MS1 gives Sc substituting for Zr in ZrNbW4 (F-43m) (1 in 4) a density of states within about 0.4 eV of the Fermi level of 0.497 states/eV per atom. rev-vdW-DF2 predicts that Br substituting for S in WSSe (P-6m2) (1 in 8) has a substitution energy of 1.88 eV. DFT-PBEsol gives Sn substituting for Pt in PtSi2 (Pnnm) (1 in 8) a density of states within about 0.4 eV of the Fermi level of 0.270 states/eV per atom. r²SCAN+D3(BJ) gives a substitutional Al impurity at the In site (site 1 of 4) in In2SeS (No. 186) (1 in 24) a lattice constant a of 3.936 Å, a lattice constant c of 33.14 Å, a mean distance from the doped site to its 4 nearest neighbours of 2.493 Å and a change in volume per atom of -0.724 %. r²SCAN+D3(BJ) gives Hf2SeSTe2 (No. 12) a density of 7.301 g/cm³, a mean distance to the nearest neighbour of 2.681 Å, a lattice constant a of 13.17 Å, a lattice constant b of 7.610 Å, a lattice constant c of 8.946 Å and a β of the conventional cell of 132.8 °. PET-MAD-S 1.6 (machine-learned potential) predicts that La4Pd4ZnSn3 (No. 6) has a volume of 23.9 Å³ per atom. MS0 predicts that the (100) surface of IrRh (Pmmn) (12.1 Å film) (remark: doubtful: it includes the strain energy of another functional's geometry) has a surface energy of 3.18 J/m². WC gives a neutral missing Cu atom (4-fold site) in covellite CuS (No. 194) (36-atom cell, S-rich) (remark: doubtful: it includes the strain energy of another functional's geometry) a formation energy of 0.55 eV. DFT-HSE06 predicts that a substitutional Pb impurity at the In site (site 2 of 4) in In4NAs3 (No. 4) (1 in 16) has a calculated widest gap near the Fermi level of 0.227 eV and a calculated gap between filled and empty levels of 0.000 eV. DFT-HSE06 gives the (110) surface plane of CaY2Se4 (No. 74) (14.5 Å film) a calculated band gap of 2.37 eV. DFT-r2SCAN predicts that CaLa2Zn (Immm) has a density of states within about 0.2 eV of the Fermi level of 0.894 states/eV per atom and a mean Fermi velocity of 3.367 10⁵ m/s. DFT-PBEsol predicts that the (11-20) surface of ZrAgAl (P63/mmc) (4.5 Å film) has a density of states within about 0.2 eV of the Fermi level of 1.035 states/eV per atom. WC gives the (10-11) surface plane of Ag3Te (No. 194) (10.6 Å film) a calculated band gap of 0.00 eV. DFT (LDA) gives YNiGe3 (No. 65) a density of states within about 0.2 eV of the Fermi level of 0.303 states/eV per atom. SevenNet-l3i5 (machine-learned potential) predicts that Sc3Hf2NbN6 (No. 12) has a volume of 11.4 Å³ per atom. DFT-r2SCAN predicts that AgBiF4 (No. 109) has a calculated widest gap near the Fermi level of 3.481 eV and a calculated gap between filled and empty levels of 3.481 eV.